A surface O atom (bonded to H and Al, and to Al of the adsorbate; 0.1 Å below the adsorbate-free surface's top heavy atom) beside intact adsorbed AlCl3 on amorphous Al2O3 with 7.2 OH per nm² (coverage 0.90 per nm²) was studied in r2SCAN on r2SCAN+rVV10 geometries (remark: one small patch, and a learned potential made the glass; the surface is metastable, as it has a lower form; a bond of the surface opens), where its Bader charge on O in the ground state equals -1.52 e and its net Bader charge of the core-ionized oxygen atom, core-hole charge included equals -0.93 e.
Within r2SCAN on r2SCAN+rVV10 geometries, a surface O atom (bonded to H and Hf, and to Hf of the adsorbate; 0.1 Å above the adsorbate-free surface's top heavy atom) beside the adsorbed product of the step O-H* + HfCl4 → O-HfCl3* + HCl on hydroxylated (-111) surface of monoclinic HfO2 with 2.3 terminal and 2.3 bridging OH groups per nm² (θ = 0.76 nm⁻²) (remark: the product may have lower forms) is found to have a Bader charge on O in the ground state of -1.32 e and a net Bader charge of the core-ionized oxygen atom, core-hole charge included of -0.82 e.
Within r2SCAN on r2SCAN+rVV10 geometries, an O atom (in C3H6O; bonded to C, and to Si of the surface) of reacted acetone (inserted into a surface Si-O bond) on a-SiO2 with F coverage of 4.1 nm⁻² (θ = 0.69 nm⁻²) (remark: one small patch, and a learned potential made the glass; the surface is metastable, as it has a lower form; other products may be lower) is found to have a Bader charge on O in the ground state of -1.41 e, a net Bader charge of the core-ionized oxygen atom, core-hole charge included of -0.80 e and a Bader electron gain ΔN of the adsorbate in response to core ionization (overestimates the transferred charge) of 0.24.
A substitutional Mg impurity at the Zn site neighboring a Zn monovacancy (Mg_Zn–V_Zn) in InGaZnO4 (space group P2/m) (row-ordered Ga/Zn, charge state -2) was studied in DFT-r2SCAN, where its net atomic charge from Bader analysis for one O atom 1.4 Å from the center of the defect equals -1.33 e, its net atomic charge from Bader analysis for one O atom 1.7 Å from the center of the defect equals -1.36 e, its mean net Bader charge of 2 oxygen atoms located 2.8 Å from the center of the defect (algebraically lower of 2 site types there) equals -1.38 e, its mean net Bader charge of 2 oxygen atoms located 2.8 Å from the center of the defect (algebraically higher of 2 site types there) equals -1.27 e, its q_Bader(Ga) averaged over 4 atoms 2.8 Å from the defect center equals 1.92 e and its q_Bader(O) for one atom 3.4 Å from the defect center (lower of 2 distinct values at this distance) equals -1.33 e.